Simulation summary

Task: estimate the HISS + one-dimensional multiphonon theory with HSE06 coupling result for Sn on Hf's site in monoclinic HfO2 (space group P21/c) (net spin 1 μB at charge -1 and 0 μB at charge -2) (remark: one charge is never the lowest (negative U); such values missed their lab check badly, and real capture can be far faster).
Answer: direct multiphonon capture cross-section at 300 K (electron capture at charge -1) 1.5e-16 cm²

Task: estimate the transition-state theory on PBE0-D3(BJ) result for the gas-phase reaction SiH2(NEt2)2 → SiH3(NEt2) + EtN=CHMe (remark: not checked against measurements).
Answer: log10 of the high-pressure rate constant in s⁻¹ (200 °C) -19.2, log10 of the high-pressure rate constant in s⁻¹ (300 °C) -13.6 and log10 of the high-pressure rate constant in s⁻¹ (400 °C) -9.6

Task: estimate the r2SCAN on r2SCAN+rVV10 geometries result for a C atom (bonded to H, O and C) of gaseous acetaldehyde (MeCHO) (free gas-phase molecule).
Answer: Bader charge of C (ground state) 1.03 e and Bader charge of C (with the core hole, counting its charge) 0.03 e

Q: What does transition-state theory on ωB97M-V//r2SCAN+rVV10 give for the reaction O-Zr(NMe2)3* + NH3 → O-Zr(NH2)(NMe2)2* + HNMe2 (co-reactant's ligand exchange; following O-H* + Zr(NMe2)4 → O-Zr(NMe2)3* + HNMe2; the grafted Zr is bonded to one O and one OH of the surface) on α-cristobalite SiO2(101) surface with a single-silanol density of 4.9 nm⁻² (surface supercell of 1.63 nm²) (remark: r2SCAN+rVV10 missed its lab check on barriers; a barrierless path may exist; a lower path may exist)?
A: The log10 of the rate of crossing the barrier in s⁻¹ (from the gas at 1 Torr, per free site, 100 °C) is -4.2, the log10 of the rate of crossing the barrier in s⁻¹ (from the gas at 1 Torr, per free site, 200 °C) is -3.0, the log10 of the rate of crossing the barrier in s⁻¹ (from the gas at 1 Torr, per free site, 300 °C) is -2.2, the log10 of the rate of crossing the barrier in s⁻¹ (from the gas at 1 Torr, per free site, 400 °C) is -1.6, the log10 of the rate constant of crossing the barrier in s⁻¹ (from the adsorbed state, 100 °C) is -2.5 and the log10 of the rate constant of crossing the barrier in s⁻¹ (from the adsorbed state, 200 °C) is 0.6.

Task: estimate the r2SCAN result for Ni on Al's site in TiAl3 (space group I4/mmm) (the lowest of the inequivalent sites).
Answer: Bader charge of Ni -1.49 e, magnetic moment of Ni 0.0 μB, relaxation volume -5.0 Å³, shortest Ni-Al distance 2.60 Å and shortest Ni-Ti distance 2.87 Å

Q: What does PBEsol on r2SCAN geometries give for silicon incorporated on the nitrogen sublattice in NbN (space group No. 187) (element-rich limits at μ_i = μ_i(pure element) or where a vacancy formation energy reaches zero, other compounds neglected) (remark: not checked against measurements)?
A: The solution energy (Nb-rich, Si from bulk Si) is 2.99 eV and the solution energy (N-rich, Si from bulk Si) is 5.65 eV.

Q: What does harmonic transition-state theory on optB88-vdW//rev-vdW-DF2 give for the loss of one H atom from adsorbed CNH2 to the N/Ti-terminated TiN(100) surface, leaving CNH* and H* (remark: the same calculation in rev-vdW-DF2 missed its lab check on barriers)?
A: The log10 of the forward rate constant in s⁻¹ (200 °C) is 4.7, the log10 of the forward rate constant in s⁻¹ (300 °C) is 6.2, the log10 of the forward rate constant in s⁻¹ (400 °C) is 7.2 and the log10 of the backward rate constant in s⁻¹ (300 °C, per site at unit coverages) is 6.1.

Task: estimate the r2SCAN result for Sc impurity at the (10-11) symmetric tilt boundary with [1-210] tilt axis in hexagonal close-packed Ru (solute concentration at the boundary of 1 atom/0.66 nm²) (remark: not checked against measurements).
Answer: free-surface segregation energy from a substitutional site in bulk Ru (negative if bound) (solute at its most stable site on either fracture surface) -1.72 eV

Task: estimate the rev-vdW-DF2//r2SCAN+rVV10 result for (2×1) Si(100) with Cl on every dimer atom, one each, after 5.1 nm⁻² of the Cl is displaced by F (cell area 1.18 nm²) (remark: r2SCAN+rVV10 missed its lab check on level shifts).
Answer: shift of the vacuum level from the unmodified surface (against the potential deep in the slab) 0.38 eV

Task: estimate the r2SCAN result for SrPd2Si2 (space group No. 139) (DFT-r2SCAN optimised crystal structure).
Answer: ballistic conductance per area (across the (001) plane) 0.623 ×10¹⁵ S/m², ballistic conductance per area (across the (100) plane) 0.693 ×10¹⁵ S/m², ballistic conductance per area (across the (110) plane) 0.669 ×10¹⁵ S/m², ballistic conductance per area (across the (101) plane) 0.696 ×10¹⁵ S/m² and ballistic conductance per area (across the (111) plane) 0.684 ×10¹⁵ S/m²

Q: What does r2SCAN+rVV10 give for rock salt-type Ga0.75Sc0.25N:Al (25% of cations) (fully relaxed, single Ga24Sc12Al12N48 SQS)?
A: The effective coordination number of Ga is 5.9, the mean bond length of Ga is 2.114 Å, the effective coordination number of Sc is 5.9, the mean bond length of Sc is 2.179 Å, the effective coordination number of Al is 5.9 and the mean bond length of Al is 2.075 Å.

Task: estimate the r2SCAN on r2SCAN+rVV10 geometries result for a C atom (in C8H25HfN4; bonded to 3 H and N; one of 8 alike) of reacted Hf(NMe2)4 (turned into C8H25HfN4 (with H from the slab, on O and Ti)) on hydroxylated anatase TiO2 (001) facet with 4.7 singly coordinated OH groups per nm² (surface concentration Γ = 0.78 nm⁻²) (remark: the real surface's full reconstruction is left out; other products may be lower).
Answer: Bader charge of C (ground state) 0.40 e, Bader charge of C (with the core hole, counting its charge) -0.77 e, adsorbate's gain of Bader electrons with the core hole (which overstates the charge transfer) 0.13 and range of the initial-state C 1s shifts over the like atoms (highest less lowest) 0.43 eV

Task: estimate the DD-r2SCAN result for hafnium incorporated on the silicon sublattice in beta-Si3N4 (space group No. 176) (spin magnetic moments of 0 and 1 μB in charge states 0 and -1, respectively) (remark: such values missed their lab check).
Answer: relaxation energy (charge 0, from the geometry of charge -1) 1.19 eV, Huang Rhys factor (charge 0, from the geometry of charge -1) 28, effective phonon energy (charge 0, along the 0/-1 configuration coordinate) 37 meV, relaxation energy (charge -1, from the geometry of charge 0) 0.93 eV, Huang Rhys factor (charge -1, from the geometry of charge 0) 23 and effective phonon energy (charge -1, along the 0/-1 configuration coordinate) 34 meV

Task: estimate the harmonic transition-state theory on RPBE//rev-vdW-DF2 result for the surface reaction SiCH3* + H* → CH4* + Si* on the Ni(111) surface.
Answer: log10 of the forward rate constant in s⁻¹ (200 °C, per site at unit coverages) -10.3, log10 of the forward rate constant in s⁻¹ (300 °C, per site at unit coverages) -6.2, log10 of the forward rate constant in s⁻¹ (400 °C, per site at unit coverages) -3.3 and log10 of the backward rate constant in s⁻¹ (300 °C, per site at unit coverages) -2.7

Task: estimate the r2SCAN ΔSCF on r2SCAN+rVV10 geometries result for a Cl atom (bonded to Mo, and to Al and 2 Ru of the surface) of intact adsorbed MoO2Cl2 on RuAl(110) (clean surface) (surface concentration Γ = 1.00 nm⁻²) (remark: its lab check passed, but had no case like this; partly dissociated, with a bond stretched by over 18%; at best metastable, as a reacted form is lower).
Answer: core-level Cl 2p3/2 binding energy (from the Fermi level, calibrated to one measured line) 199.20 eV

Q: What does PBEsol (partly with r2SCAN force constants) + T-matrix and Boltzmann transport give for interstitial F in MgO (space group Fm-3m) (charge -1, no free-carrier scattering, 1e20 defects/cm³) (remark: the same calculation in r2SCAN missed its lab check on dopants that give free carriers; the defect's scattering is probably a little low)?
A: The mean phonon-defect scattering rate (2 THz) is 520 ns⁻¹, the mean phonon-defect scattering rate (3 THz) is 560 ns⁻¹, the mean phonon-defect scattering rate (4 THz) is 500 ns⁻¹, the mean phonon-defect scattering rate (6 THz) is 280 ns⁻¹, the mean phonon-defect scattering rate (8 THz) is 150 ns⁻¹ and the mean phonon-defect scattering rate (12 THz) is 220 ns⁻¹.